DFT results

With r2SCAN+rVV10, we obtain for V3F8 [P2/m] a net magnetic moment μ of 0.64 μB per atom.

With rev-vdW-DF2, we obtain for RbGaBr3 [Fm-3m] a net magnetic moment μ of 0.00 μB per atom.

With r2SCAN+rVV10, we obtain for BaPdCl4 [P42/mmc] a net magnetic moment μ of 0.00 μB per atom.

Calculations on hexagonal TlNaO [P63mc, hexagonal] with DFT-r2SCAN yield a net magnetic moment μ of 0.00 μB per atom.